Calculated properties

rutile (titanium dioxide), S incorporated on the O sublattice; r2SCAN; nearest-neighbour S–O distance, charge state +6 1.50 Å; S off-site displacement, q = +6 1.63 Å; nearest-neighbour S–Ti distance, charge state 0 2.24 Å; S off-site displacement, q = 0 0.29 Å